First-principles data

Task: estimate the HSE06 on r²SCAN geometries result for an O atom (bonded to 4 Ga at 1.93 to 2.10 Å) in amorphous Ga2O3 (a-Ga2O3) (pristine structure from quench run 3) (remark: such values missed their lab check; a learned potential made the glass).
Answer: C_Q(¹⁷O) 3.55 MHz

Q: What does LAK on r²SCAN geometries give for an O atom (bonded to 1 In, 1 Ga and 1 Zn; 2.59 Å from the defect) at an O vacancy (charge 0; the missing O was bonded to 2 Ga and 2 Zn; nearest metals Ga at 1.5 Å, Ga at 1.6 Å, Zn at 2.5 Å, Zn at 3.3 Å and Zn at 3.6 Å) in amorphous InGaZnO4 of low density (5.24 g/cm³) (remark: such values missed their lab check; a learned potential made the glass)?
A: The C_Q(¹⁷O) is 5.03 MHz.

Task: estimate the DFT-r2SCAN result for an O atom (bonded to 1 In, 1 Ga and 1 Zn; 2.72 Å from the defect) at interstitial H (charge +1; as a hydroxyl; nearest metals Zn at 2.5 Å, In at 2.6 Å, In at 2.7 Å, In at 2.9 Å and In at 3.2 Å) in In-Ga-Zn oxide (amorphous, 2:1:1 metal atomic ratio) (remark: such values missed their lab check; a learned potential made the glass).
Answer: C_Q(¹⁷O) 4.29 MHz and asymmetry parameter η of the electric field gradient tensor 0.15

Q: What does HSE06 on r²SCAN geometries give for an O atom (bonded to 3 In; 3.49 Å from the defect) at an O vacancy holding two H (charge +2; as one H on metal and a hydroxyl; the missing O was bonded to 1 In, 1 Ga and 2 Zn; nearest metals Zn at 1.8 Å, Zn at 2.0 Å, Ga at 2.2 Å, In at 2.9 Å and Zn at 3.3 Å) in In-Ga-Zn oxide (amorphous, 2:1:2 metal atomic ratio) (remark: such values missed their lab check; a learned potential made the glass)?
A: The C_Q(¹⁷O) is 4.41 MHz.

Task: estimate the DFT-r2SCAN result for an O atom (neighbours Zn at 1.87 Å (which has 4 O), In at 2.03 Å (5 O), In at 2.14 Å (6 O); 2.9 Å from the defect) at an O vacancy (charge +2; the missing O was bonded to 2 In and 1 Ga; nearest metals In at 2.2 Å, Ga at 2.5 Å, Zn at 3.2 Å, Zn at 3.3 Å and In at 3.3 Å) in In-Ga-Zn oxide (amorphous, 5:1:6 metal atomic ratio) (remark: such values missed their lab check; a learned potential made the glass; includes a lasting rearrangement of the glass).
Answer: C_Q(¹⁷O) 3.54 MHz and asymmetry parameter η of the electric field gradient tensor 0.87

Q: What does r²SCAN with semicore states give for an O atom (bonded to 3 Ga at 1.84 to 2.03 Å) in amorphous Ga-Zn oxide (Ga:Zn = 5:1) (defect-free, quenched sample 1) (remark: such values missed their lab check; a learned potential made the glass)?
A: The C_Q(¹⁷O) is 5.34 MHz.

Q: What does HSE06 on r²SCAN geometries give for an O atom (bonded to 1 In and 2 Ga at 1.88 to 2.05 Å) in In-Ga-Zn oxide (amorphous, 3:1:1 metal atomic ratio) (pristine structure from quench run 1) (remark: such values missed their lab check; a learned potential made the glass)?
A: The C_Q(¹⁷O) is 3.47 MHz.

Q: What does HSE06 on r²SCAN geometries give for an O atom (bonded to 3 In at 2.06 to 2.25 Å) in amorphous In-Ga-Zn oxide (In:Ga:Zn = 4:2:3) (defect-free, quenched sample 6) (remark: such values missed their lab check; a learned potential made the glass)?
A: The C_Q(¹⁷O) is -4.69 MHz.